DFT (PBEsol) run on L21 TaCo2Al finished: volume = 12.7 Å³/atom